Simulation summary

ring-opening step cyclo[CCHCHCHCH]* → CHCHCHCHC* on Al/Ru-terminated RuAl(110) | r²SCAN+rVV10//rev-vdW-DF2 (remark: the same calculation in rev-vdW-DF2 missed its lab check; the slab's lower magnetic state isn't used) | activation barrier from the adsorbed reactant: 0.51 eV
HCOOH* → CHOH* + O* on Mo(321) precovered with 10.8 F/nm², simulation cell of 1.11 nm² in the surface plane | r²SCAN+rVV10//rev-vdW-DF2 (remark: the same calculation in rev-vdW-DF2 missed its lab check on clean surfaces' barriers) | activation barrier from the adsorbed reactant: 0.32 eV | reverse activation barrier from the separately adsorbed products: 0.95 eV | energy of the transition state less that on the clean surface, both relative to the gas: 1.10 eV
reaction Ir(cod)(Cp)* → Ir(cyclo[CCHCHCHCH])(cod)* + H* on Ir(111) precovered with 7.4 O per nm², 1.61 nm² cell, cod: 1,5-cyclooctadiene | RPBE//rev-vdW-DF2 (remark: the barrier may be too high, as the path starts above the reactants' lowest state; the reactant is unbound in this method, so this means little) | activation barrier from the adsorbed reactant: 1.21 eV
conversion of adsorbed HCOOH to adsorbed CHOH plus adsorbed oxygen on Ru(10-15) covered beforehand by 1.2 DMBD per nm², 1.69 nm² cell, dmbd: 2,3-dimethylbutadiene | optB88-vdW//rev-vdW-DF2 (remark: the same calculation in rev-vdW-DF2 missed its lab check on clean surfaces' barriers; an adsorbed state may be short-lived) | activation barrier from the adsorbed reactant: 0.72 eV
reaction Rh(EtCp)(cod)* → Rh(EtCp)* + cod* on Rh(211) precovered with 1.1 (EtCp) per nm², 1.78 nm² cell, cod: 1,5-cyclooctadiene | optB88-vdW//rev-vdW-DF2 (remark: the same calculation in rev-vdW-DF2 missed its lab check on clean surfaces' barriers; an adsorbate's ring lies on the surface, and has nearly left its metal; DFT didn't follow the whole path) | activation barrier from the adsorbed reactant: 0.34 eV
reaction Cu(P(CH3)3)(Cp)* → Cu(cyclo[CCHCHCHCH])(P(CH3)3)* + H* on Al/Cu-terminated η2-CuAl(001) (axes b < c < a) | RPBE//rev-vdW-DF2 | activation barrier from the adsorbed reactant: 1.03 eV | energy of the transition state relative to the gas-phase reactant: 0.66 eV
bond-breaking step CHCC* → CH* + C2* on the Al/Cu-terminated (101) slab of θ-CuAl2 | optB88-vdW//rev-vdW-DF2 (remark: the same calculation in rev-vdW-DF2 missed its lab check; the surface itself rearranges) | activation barrier from the adsorbed reactant: 1.37 eV
SiBr2N(CH3)2* dissociating to N(CH3)2* + SiBr2* on Si/Ti-terminated C54 TiSi2(131) in the a < b < c axis convention | rev-vdW-DF2 (remark: this method missed its lab check; a bond is so stretched that an adsorbate may be little more than its pieces; only an estimate, as no saddle converged; a reactant or product has no intact minimum; further bonds break past the saddle) | activation barrier from the adsorbed reactant: 0.75 eV
NiCl2* → NiCl* + Cl* on Al/Ni-terminated NiAl(110) with 7.5 preadsorbed CH3 per nm², simulation cell of 0.94 nm² in the surface plane | optB88-vdW//rev-vdW-DF2 (remark: the same calculation in rev-vdW-DF2 missed its lab check on clean surfaces' barriers; the layer rearranges into a higher form than its reference, and a lower one may exist; the layer has a lower arrangement that the search missed; the saddle has no imaginary mode on a rigid slab; the barrier may be too low, as DFT didn't follow the whole path) | activation barrier from the adsorbed reactant: 0.61 eV
surface step I2* → 2 I* over mixed Ni/Si-terminated NiSi(111) carrying 13.0 O per nm², simulation cell of 1.16 nm² in the surface plane | RPBE//rev-vdW-DF2 (remark: the surface itself rearranges; the layer rearranges into a lower form than its reference; an adsorbed state may be short-lived; the layer has a lower arrangement that the search missed; counts from the reactant's rearranged layer; the top may be too high, as its layer is in a higher form than the reactant's; may include a further rebuilding of the surface; only an estimate, as no saddle converged) | activation barrier from the adsorbed reactant: 0.75 eV
the reaction CoCl2* → CoCl* + Cl* on Si-terminated CoSi2(111) precovered with 3.6 N(CH3)2 per nm², 1.12 nm² cell | optB88-vdW//rev-vdW-DF2 (remark: the same calculation in rev-vdW-DF2 missed its lab check on clean surfaces' barriers; the layer rearranges into a higher form than its reference, and a lower one may exist) | activation barrier from the adsorbed reactant: 0.36 eV | reverse activation barrier from the separately adsorbed products: 1.02 eV | energy of the transition state relative to the gas-phase reactant: -2.94 eV | energy of the transition state less that on the clean surface, both relative to the gas: 0.17 eV